Lu8AsP3Sb4 [No. 139] by vdW-DF-C09 (remark: doubtful: it includes the strain energy of another functional's geometry) -> formation energy -1.22 eV per atom
C6H12Se2 [P-1], at 1.5 GPa by r2SCAN+D3(BJ) -> volume 9.2 Å³ per atom